Simulation summary

bare monoclinic HfO2(001), ordered monolayer of the thiol C12H10S (R-SH → RS* + H*, R = biphenyl-4-yl, H* on a surface anion), 3.79 molecules per nm², 2 per cell by optB88-vdW on rev-vdW-DF2 geometries (remark: this kind of calculation missed its lab check; such changes were mostly too negative) → ΔΦ (vacuum level shift, no band bending) -1.28 eV
bare Cu(111), ordered monolayer of the thiol C7H8S (R-SH → RS* + ½ H2, R = benzyl), 5.21 molecules per nm², 2 per cell by optB88-vdW on rev-vdW-DF2 geometries (remark: this kind of calculation missed its lab check; without the metal adatoms that real thiolates bind; such changes were mostly too negative; noisy by about 0.05 eV) → ΔΦ -1.27 eV
bare Mo(110), ordered monolayer of the phosphonic acid C11H25O3P (R-PO(OH)2 → RPO3H* + ½ H2, R = undecyl), 4.77 molecules per nm², 1 per cell by rev-vdW-DF2 (remark: this kind of calculation missed its lab check; such changes were mostly too negative) → ΔΦ -2.70 eV
bare anatase TiO2(101) slab, ordered monolayer of the phosphonic acid C11H25O3P (R-PO(OH)2 → RPO3H* + H*, R = undecyl, H* on a surface anion), 2-molecule cell, 5.17 molecules/nm² by BEEF-vdW on rev-vdW-DF2 geometries (remark: this kind of calculation missed its lab check; such changes were mostly too negative; protons moved, so the layer isn't quite the equation's product) → ΔΦ (vacuum level shift, no band bending) -1.40 eV